Computed values

When the (10-10) surface of Sc3Ru2Ir (P-3m1) (3.9 Å film) is calculated with DFT-HSE06 (remark: doubtful: it includes the strain energy of another functional's geometry), the surface energy is 2.14 J/m^2. We ran HISS on the (010) face of InO3Ta (C2/m, monoclinic) (d_slab = 8.3 Å) (remark: doubtful: it includes the strain energy of another functional's geometry) and found that its surface energy is 0.89 J/m^2. When vanadium incorporated on the chromium sublattice in CoCrGa2Ir2Ti2 (P-4m2, tetragonal) (1 of 4 replaced) is calculated with DFT-PBEsol (remark: doubtful), the density of states within about 0.4 eV of the Fermi energy is 0.476 states/eV per atom, the spin polarisation near the Fermi level is 48.12 %, the cell spin magnetic moment is 1.192 Bohr magnetons and the largest atomic spin magnetic moment is 2.156 Bohr magnetons. We ran TM on Au substituting for Ga in chalcopyrite AgGaSe2 (I-42d) (1 in 8) (remark: doubtful: the moment doesn't fit the electron count, so bands are partly filled on this k-mesh) and found that its cell spin magnetic moment is 0.532 Bohr magnetons and its largest atomic spin magnetic moment is 0.057 Bohr magnetons. When the (111) surface of Fr2TaCl6 (Fm-3m) (12.0 Å film) is calculated with r²SCAN+SOC, the electron work function is 3.20 eV. When AgAl3CuPt (Pmm2, orthorhombic) is calculated with DFT-r2SCAN, the lattice parameter a is 4.144 Å, the cell parameter along the b axis is 4.147 Å and the lattice parameter c is 5.969 Å. We ran r²SCAN+D4 on iodine incorporated on the bromine sublattice (I_Br) (site 1 of 3) in Br3CuK2 (Pnma, orthorhombic) (1 of 24 replaced) and found that its ΔE_sub is 0.57 eV. When a nanosheet of MnPt2Se6 (C2/m, monoclinic) (layer count 2) is calculated with r²SCAN+rVV10, the electron affinity is 5.07 eV. When cadmium incorporated on the silicon sublattice (Cd_Si) in FeSi-type ruthenium monosilicide (1 of 16 replaced) is calculated with PET-OMAD-S (machine-learned potential), the ΔE_sub is 3.26 eV. We ran r²SCAN+rVV10 on hafnium trisulphide (P21/m, monoclinic) and found that its ΔHf is -1.48 eV/atom. When ullmannite-type IrSbSe (P213, cubic) is calculated with HSE12, the theoretical lowest direct band-gap energy E_dir is 2.337 eV. When a neutral Te-on-Si antisite in Y8Si3PTe4 (R-3m) (32-atom cell, from the pure elements) is calculated with DFT-HSE06 (remark: doubtful: it includes the strain energy of another functional's geometry), the defect formation energy is -1.35 eV.